Calculated properties

Hf(C14H18)2(cr) (crystal type: molecular, space group: C2221, formula units per primitive cell: 8) was studied in rev-vdW-DF2, where its average length of the Hf–C bonds equals 2.494 Å, its shortest intermolecular carbon–hydrogen contact distance equals 2.51 Å, its shortest intermolecular H···H distance equals 2.06 Å and its shortest intermolecular C···C distance equals 3.50 Å.